(100)-oriented Mn1 Pt7 Si2 surface [I4/mmm], 5.9 Å film by HSE06 hybrid DFT (remark: not the ground state; doubtful: it includes the strain energy of another functional's geometry) → surface energy 1.88 J/m²
(010)-oriented C2 Ta1 Zr1 surface [Pmmn], 9.1 Å film by r2SCAN meta-GGA → surface energy 1.52 J/m²
(11-20)-oriented S1 Sb1 Sc2 surface [R-3m], 9.5 Å film by DFT-LDA (remark: doubtful: it includes the strain energy of another functional's geometry) → surface energy 1.15 J/m²
(110)-oriented Al2 Cu1 Ir1 surface [Cmme], 4.3 Å film by rev-vdW-DF2 (remark: doubtful: it includes the strain energy of another functional's geometry) → surface energy 1.77 J/m²
(100)-oriented Fe4 Sn2 U1 surface [P4_2/mnm], 10.6 Å film by r2SCAN meta-GGA (remark: doubtful: it includes the strain energy of another functional's geometry) → surface energy 1.97 J/m²
Cr [Im-3m], (311) surface, 6.4 Å film by MACE-MPA-0 (machine-learned potential) → surface energy 3.70 J/m² [experimental value: Cr (bcc, Im-3m): mean surface energy 2.32 J/m² (value for 0 K)]
(110)-oriented Hg1 Te2 Zn1 surface [I-42d], 6.7 Å film by Stillinger-Weber (force field) → surface energy 0.56 J/m²
(10-10)-oriented Cu1 Mg3 Si2 Y3 surface [P-62m], 6.2 Å film by PET-OMAD-S (machine-learned potential) → surface energy 1.33 J/m²
(010)-oriented Ca1 P4 Sr2 surface [Fdd2], 12.8 Å film by DFT-LDA (remark: doubtful: it includes the strain energy of another functional's geometry) → surface energy 0.69 J/m²
(110)-oriented Al5 Co1 Ir4 surface [P4/mmm], 8.4 Å film by DFT (PBEsol) → surface energy 2.25 J/m²
(101)-oriented scheelite lutetium orthovanadate surface, 13.5 Å film by AM05 (remark: doubtful: it includes the strain energy of another functional's geometry) → surface energy 0.99 J/m²
(001)-oriented Ga1 Nb1 surface [I4_1/amd], 19.7 Å film by DFT-LDA (remark: doubtful: it includes the strain energy of another functional's geometry) → surface energy 2.44 J/m²